First-principles data

crystal & space group & method & remark & Pugh's ratio B/G & longitudinal elastic wave velocity (v$_{l}$) [km/s] & transverse sound velocity [km/s] & v$_{m}$ [km/s] & Debye temperature θ$_{D}$ [K] & theoretical minimum κ$_{L}$ [W/mK] \\
\hline
NbMnCoAl & F-43m & DFT (r2SCAN) & - & 1.64 & 7.22 & 4.19 & 4.65 & 590 & 1.6 \\
Zr$_{5}$TiZn$_{6}$ & No. 65 & DFT (r2SCAN) & metallic, and in good metals electrons carry most of the heat & 2.19 & 5.10 & 2.72 & 3.04 & 346 & 0.86 \\
HfMnGa$_{5}$ & No. 123 & DFT (r2SCAN) & metallic, and in good metals electrons carry most of the heat & 2.10 & 4.35 & 2.35 & 2.62 & 307 & 0.78 \\
SiTe$_{2}$ & No. 14 & r2SCAN+rVV10 & - & 1.87 & 2.35 & 1.31 & 1.46 & 135 & 0.27 \\
Ta$_{8}$Pt & No. 69 & DFT (r2SCAN) & metallic, and in good metals electrons carry most of the heat & 3.13 & 4.23 & 2.00 & 2.25 & 258 & 0.68 \\
BaH$_{2}$SiP$_{4}$O$_{14}$ & No. 2 & DFT (r2SCAN) & - & 1.57 & 5.69 & 3.34 & 3.70 & 485 & 1.3 \\
YScAl$_{2}$ & No. 123 & DFT (r2SCAN) & metallic, and in good metals electrons carry most of the heat & 1.77 & 5.89 & 3.34 & 3.71 & 399 & 0.91 \\
Ti4NbNi & P4/mmm & DFT (r2SCAN) & metallic, and in good metals electrons carry most of the heat & 3.77 & 5.62 & 2.49 & 2.81 & 332 & 0.93 \\
La$_{2}$Ag$_{2}$O$_{2}$TeS & No. 99 & DFT (r2SCAN) & - & 2.09 & 4.17 & 2.25 & 2.52 & 273 & 0.64 \\
Mg$_{2}$HgCdS$_{4}$ & No. 121 & DFT (r2SCAN) & - & 3.27 & 4.45 & 2.08 & 2.34 & 241 & 0.57 \\
Ni$_{5}$VO$_{4}$(BO$_{3}$)$_{2}$ & No. 26 & r2SCAN+U & metallic, and in good metals electrons carry most of the heat & 2.35 & 7.55 & 3.93 & 4.40 & 623 & 1.9 \\
MgHg4S5 & P3m1 & r2SCAN+rVV10 & - & 4.29 & 3.50 & 1.47 & 1.67 & 170 & 0.42 \\
Ca$_{6}$Co$_{3}$FeO$_{12}$ & No. 5 & r2SCAN+U & - & 1.87 & 7.44 & 4.16 & 4.63 & 616 & 1.8 \\
AgNbS$_{2}$ & No. 194 & DFT (r2SCAN) & - & 2.85 & 5.00 & 2.45 & 2.75 & 306 & 0.77 \\
Y$_{3}$Te$_{2}$S$_{2}$ & No. 12 & r2SCAN+rVV10 & metallic, and in good metals electrons carry most of the heat & 1.82 & 4.43 & 2.49 & 2.77 & 273 & 0.57 \\
La$_{4}$P$_{3}$O$_{4}$ & No. 38 & DFT (r2SCAN) & metallic, and in good metals electrons carry most of the heat & 1.91 & 4.84 & 2.69 & 3.00 & 325 & 0.76 \\
CaScIn$_{6}$ & No. 123 & DFT (r2SCAN) & metallic, and in good metals electrons carry most of the heat & 2.02 & 3.58 & 1.96 & 2.18 & 225 & 0.50 \\
BaGeTeO$_{6}$ & No. 149 & DFT (r2SCAN) & - & 2.15 & 5.63 & 3.02 & 3.37 & 409 & 1.1 \\
V$_{3}$ZnN & No. 63 & DFT (r2SCAN) & metallic, and in good metals electrons carry most of the heat & 1.78 & 6.69 & 3.79 & 4.21 & 552 & 1.5 \\
Sc$_{3}$PdAl$_{2}$ & No. 123 & DFT (r2SCAN) & metallic, and in good metals electrons carry most of the heat & 2.05 & 5.90 & 3.21 & 3.58 & 401 & 0.97 \\
Cu$_{2}$ZnGeTeS$_{3}$ & No. 8 & DFT (r2SCAN) & - & 2.20 & 4.86 & 2.59 & 2.89 & 315 & 0.75 \\
CoAsS & No. 198 & DFT (r2SCAN) & - & 1.18 & 6.87 & 4.33 & 4.77 & 584 & 1.5 \\
Ti$_{2}$PtSi$_{2}$ & No. 127 & DFT (r2SCAN) & metallic, and in good metals electrons carry most of the heat & 1.76 & 6.38 & 3.63 & 4.03 & 490 & 1.3 \\
V$_{4}$GeC$_{2}$P & No. 187 & DFT (r2SCAN) & metallic, and in good metals electrons carry most of the heat & 1.75 & 7.90 & 4.50 & 5.00 & 662 & 1.9 \\
paracelsian-type SrGa$_{2}$Si$_{2}$O$_{8}$ & - & DFT (r2SCAN) & - & 2.16 & 5.72 & 3.06 & 3.42 & 424 & 1.1 \\
Zr$_{3}$Ir$_{2}$PdZnIn$_{2}$ & No. 38 & DFT (r2SCAN) & metallic, and in good metals electrons carry most of the heat & 2.77 & 4.53 & 2.24 & 2.51 & 283 & 0.72 \\
LaScP$_{2}$ & No. 166 & DFT (r2SCAN) & metallic, and in good metals electrons carry most of the heat & 1.62 & 5.96 & 3.47 & 3.85 & 403 & 0.88 \\
ScTi$_{6}$Sn$_{4}$ & No. 166 & DFT (r2SCAN) & metallic, and in good metals electrons carry most of the heat & 1.98 & 5.26 & 2.89 & 3.22 & 354 & 0.84 \\
MoRu$_{5}$ & No. 8 & DFT (r2SCAN) & metallic, and in good metals electrons carry most of the heat & 1.76 & 6.89 & 3.92 & 4.36 & 540 & 1.4 \\
AlGeTe3 & P-31m & r2SCAN+rVV10 & - & 1.74 & 3.08 & 1.76 & 1.95 & 188 & 0.38 \\
K2TcI6 & P21/c & r2SCAN+rVV10 & - & 2.71 & 2.19 & 1.09 & 1.22 & 108 & 0.21 \\
La$_{6}$SiAs$_{2}$Te$_{3}$ & No. 12 & r2SCAN+rVV10 & metallic, and in good metals electrons carry most of the heat & 1.77 & 4.29 & 2.44 & 2.71 & 254 & 0.51 \\